* SiSe (P1, triclinic): r²SCAN+rVV10 density 3.73 g/cm³, decomposition energy (negative if stable) 146 meV atom⁻¹, cohesive energy per atom 3.99 eV atom⁻¹
* niobium iron cobalt antimonide (Nb8Fe7CoSb8) (F-43m, cubic): r2SCAN bulk modulus 179 GPa
* Cu5TeS4 (Pc, monoclinic): r²SCAN+rVV10 magnetization M 0.00 μB/atom
* SbO2F (C2/c, monoclinic): HSE06 computed minimum direct band gap 3.42 eV
* manganese gold silicide (MnAuSi2) (P1, triclinic): r2SCAN magnetization M 0.01 μB/atom
* manganese iron sulfide (Mn5Fe2S8) (P2, monoclinic): r2SCAN bulk modulus 48 GPa
* titanium oxide (Ti2O3) (C2/c, monoclinic), double counting: following, kelvin: 600: r²SCAN+DMFT at 600 K proportion of states on the magnetic ions at the poorer edge of the DMFT band gap, defined as 0 if the gap is absent or set by a broad band 0.00 %
* vanadium chromium iron silicide (V2CrFe3Si2) (Pn-3m, cubic): r2SCAN density 7.00 g/cm³, decomposition energy (negative if stable) 26 meV atom⁻¹, cohesive energy per atom 4.85 eV atom⁻¹, total DOS at the Fermi energy 0.53 per eV per atom
* Y2PtSe5 (P21/m): r²SCAN+rVV10 density 6.06 g/cm³, decomposition energy (negative if stable) 65 meV atom⁻¹, cohesive energy per atom 5.01 eV atom⁻¹
* manganese palladium fluoride (Mn3PdF8) (P2, monoclinic), (021) slab: r²SCAN+U surface energy per unit area 0.68 J m⁻²
* titanium manganese nickel antimonide (TiMn7Ni8Sb8) (F-43m, cubic): r2SCAN enthalpy of formation -0.41 eV atom⁻¹
* SbB2CO6 (P-1, triclinic): r²SCAN+rVV10 density 3.17 g/cm³, decomposition energy (negative if stable) 94 meV atom⁻¹, cohesive energy per atom 5.91 eV atom⁻¹
* scandium titanium silicide (Sc2TiSi3) (Cmcm, orthorhombic): r2SCAN enthalpy of formation -0.81 eV atom⁻¹
* intermetallic LaAu3Zn5 (P63/mmc, hexagonal): r2SCAN enthalpy of formation -0.36 eV atom⁻¹
* Ag2NbSbO6 (C2, monoclinic): r2SCAN magnetization M 0.00 μB/atom
* Cu12Mo3O16(SO4)5 (Pm): r²SCAN+U density 4.40 g/cm³, decomposition energy (negative if stable) 10 meV atom⁻¹
* C21N (P-1, triclinic), non-spin-polarized: r²SCAN+rVV10 volume per atom 8.6 A^3/atom
* B3O3N (P63/m): r2SCAN computed band gap 5.01 eV
* Cu4VO4 (Pban): r²SCAN+U magnetization M 0.00 μB/atom
* intermetallic DyPtAu (P-62m, hexagonal): r2SCAN density 15.15 g/cm³, decomposition energy (negative if stable) 33 meV atom⁻¹, total DOS at the Fermi energy 0.41 per eV per atom
* titanium iron germanide (TiFeGe) (Pnma, orthorhombic), double counting: fixed, bands: pbesol, kelvin: 600: PBEsol+DMFT at 600 K with a fixed double counting proportion of states on the magnetic ions at the poorer edge of the DMFT band gap, defined as 0 if the gap is absent or set by a broad band 0.00 %
* SnOS (P2/m, monoclinic): r²SCAN+rVV10 computed band gap 0.75 eV
* barium nickel selenide (BaNi3Se4) (I-42m, tetragonal): r2SCAN site magnetic moment (max.) 0.82 Bohr magnetons, μ0M 0.06 T, abs(P(EF)) 16 %, FM stabilisation energy against the most favourable competing order 8 meV per magnetic atom
* molybdenum rhenium carbide (Mo2ReC3) (P-62m, hexagonal): r2SCAN volume per atom 10.2 A^3/atom
* nickel palladium thallium hydride (NiPd11Tl4H3) (P4mm, tetragonal): r2SCAN (remark: the magnetic order is undecided) magnetization M 0.03 μB/atom
* Cs4Li2Cu5AlF24 (P2/m, monoclinic): r²SCAN+U bulk modulus 54 GPa
* Si3As2S3 (P-3m1, trigonal): r²SCAN+rVV10 enthalpy of formation -0.23 eV atom⁻¹
* Cu3ZnO4 (P-4m2): r2SCAN magnetization M 0.00 μB/atom
* chromium boride (Cr4B) (P-4m2, tetragonal): r2SCAN volume per atom 11.0 A^3/atom
* manganese lead arsenide (Mn19Pb4As10) (P-3m1, trigonal): r2SCAN enthalpy of formation -0.26 eV atom⁻¹
* Y3B (Pmma): r2SCAN volume per atom 25.9 A^3/atom
* CrIrO5 (C2): r2SCAN density 7.58 g/cm³, decomposition energy (negative if stable) 112 meV atom⁻¹, cohesive energy per atom 4.80 eV atom⁻¹, total DOS at the Fermi energy 0.39 per eV per atom